| crystal | space group | case | functional | remark | result | lab value |
|---|---|---|---|---|---|---|
| Cu2SiO3 | Cmc21 | - | HSE06 | - | lattice parameter along the a axis 10.55 Å; b lattice parameter 5.551 Å; lattice parameter c 5.186 Å; mass per unit volume 4.442 g/cm3; average nearest-neighbor distance ⟨dNN⟩ 1.705 Å; minimum distance between any two atoms 1.617 Å | - |
| tetragonal NiFe7 | I4/mmm, No. 139 | gold substitutional on iron (site 2 of 3), substitution level 1/28 | PBEsol | - | density of states N(E) averaged over approximately EF ± 0.4 eV 1.060 states/eV per atom; spin polarization near EF -19.21 %; total spin moment ms of the cell 69.16 μB; maximum local spin moment 2.603 μB | - |
| orthorhombic Li9SbAs2 | Immm, No. 71 | - | PBEsol | - | bulk modulus K 37 GPa | - |
| YS2 | C2/m | - | LDA | - | CBM effective mass 0.41 m_e | - |
| tetragonal Bi2Mg4N | I4/mmm, No. 139 | (100)-oriented surface, 4.3 Å thick film | r²SCAN | - | average nearest-neighbor distance ⟨dNN⟩ 2.390 Å; film thickness (nucleus to nucleus) 2.959 Å; minimum distance between any two atoms 2.113 Å | - |
| monoclinic SnSi3Se8 | C2, No. 5 | - | PBEsol | - | E_f -0.38 eV per atom | - |
| trigonal Ni2CoFe | P-3m1, No. 164 | (11-20)-oriented surface, 6.2 Å thick film | optB88-vdW | doubtful: it includes the strain energy of another functional's geometry | γ_surf 2.75 J/m² | - |
| tetragonal Ru5V4Zr | P4/mmm, No. 123 | - | GAM | doubtful: it includes the strain energy of another functional's geometry | E_f -0.26 eV per atom | - |
| monoclinic MgSr2PoO6 | C2/m, No. 12 | neutral missing oxygen atom (3-fold site), 30-atom supercell, referenced to the pure elements | r²SCAN | - | defect formation energy 2.21 eV | - |
| monoclinic AuLaS2 | C2/m, No. 12 | (010)-oriented surface, 4.6 Å thick film | r2SCAN+D3(BJ) | - | CBM depth below vacuum 3.19 eV | - |
| FrK2CrO4 | I-42m | (100) surface, 15.9 Å film | r²SCAN | - | magnetization M 0.12 μ_B/atom | - |
| monoclinic Ga2In3P5 | C2, No. 5 | (100)-oriented surface, 18.0 Å thick film | PET-OMat-S+D3(BJ) (machine-learned potential) | - | γ_surf 1.20 J/m² | - |
| cubic Ag7Cr | Fm-3m, No. 225 | neutral silver-on-chromium antisite, 32-site supercell | PBEsol | - | density of states N(E) averaged over approximately EF ± 0.4 eV 0.304 states/eV per atom; spin polarization near EF -5.24 %; total spin moment ms of the cell 12.95 μB; maximum local spin moment 3.886 μB | - |
| monoclinic Sn4Ga3AlTe4 | Pm, No. 6 | - | rVV10 | - | average distance between Ga and its 4 nearest neighbours 2.771 Å; average distance between Al and its 4 nearest neighbours 2.739 Å | - |
| θ-Al2Cu | I4/mcm | V substituting for Cu, 6.25% V | LDA | - | density of states N(E) averaged over approximately EF ± 0.4 eV 0.383 states/eV per atom | - |
| Cu3Au-type Pt3Cr | - | tantalum substitutional on chromium, substitution level 1/8 | r²SCAN | - | lattice parameter along the a axis 3.907 Å; mean dopant-site bond length (CN = 12) 2.753 Å; volumetric strain based on volume per atom 0.968 % | - |
| trigonal ScMgSe2 | P-3m1, No. 164 | neutral interstitial scandium, 36-site supercell | PBEsol | - | density of states N(E) averaged over approximately EF ± 0.4 eV 0.421 states/eV per atom | - |
| CaPtAl | Pnma | (100) surface, 14.2 Å film | PBEsol | - | γ_surf 1.34 J/m² | - |
| tetragonal AgPdSr2 | P4/mmm, No. 123 | potassium substitutional on strontium, substitution level 1/16 | HSE06 | - | substitutional energy 0.91 eV | - |
| ScAsTe | - | (010) film, about 8 Å thick (on the ordered crystal's own axes), with P for the outermost As | r²SCAN | - | ionization potential 4.91 eV | - |
| tetragonal BiInMg2 | P4/mmm, No. 123 | silicon substitutional on bismuth, substitution level 1/8 | rev-vdW-DF2 | - | density of states N(E) averaged over approximately EF ± 0.4 eV 0.389 states/eV per atom | - |
| YPd2Zn4 | P42/mnm | (100) surface, 3.7 Å film | LDA | - | theoretical Eg 0.00 eV | - |
| tetragonal ZnHg2Te3 | I-4m2, No. 119 | - | PBEsol | - | E_f -0.22 eV per atom | - |
| rhombohedral Au3Ni8Sc | R3m, No. 160 | neutral missing nickel atom (site 1 of 4), 36-site supercell | r²SCAN | - | density of states N(E) averaged over approximately EF ± 0.4 eV 0.903 states/eV per atom; spin polarization near EF -46.63 %; total spin moment ms of the cell 9.788 μB; maximum local spin moment 0.595 μB | - |
| Y2LuScS6 | C2/m | - | PBEsol | - | strong optical absorption onset E_onset at 10 μm⁻¹ 2.495 eV; 589 nm reflectivity 29.21 %; index of refraction at 589 nm 3.324; extinction coefficient at 589 nm 0.294; index of refraction at 193 nm 1.889; extinction coefficient at 193 nm 2.068 | - |
| cubic Co7Mn | Fm-3m, No. 225 | - | LDA | - | density of states N(E) averaged over approximately EF ± 0.4 eV 1.593 states/eV per atom; spin polarization near EF -16.93 %; maximum local spin moment 2.036 μB | - |
| Zr4CN3 | P4/mmm | (110) surface, 6.9 Å film | r2SCAN+D3(BJ) | doubtful | density of states N(E) averaged over approximately EF ± 0.2 eV 0.218 states/eV per atom | - |
| B2 RuAl | Pm-3m | Pd substituting for Ru, 1 in 16 | HSEsol | - | density of states N(E) averaged over approximately EF ± 0.4 eV 0.507 states/eV per atom | - |
| SnPt3S8 | P2/m | sheet, 3 layers | HSE12s | - | theoretical lowest direct band-gap energy E_dir 2.300 eV | - |
| monoclinic Li2MgSiSe2S2 | C2, No. 5 | - | HSE06 | - | CBM effective mass 0.30 m_e | - |
| hexagonal lead(II) sulfide (PbS) | P63/mmc, No. 194 | (11-20)-oriented surface, 4.1 Å thick film | PBEsol | - | ionization potential 4.82 eV | PbS (Fm-3m): ionisation energy = 5 eV (photoemission threshold) |
| tetragonal PdTa2 | P4/nmm, No. 129 | - | r²SCAN | - | mean atomic volume 16.9 Å³ per atom | - |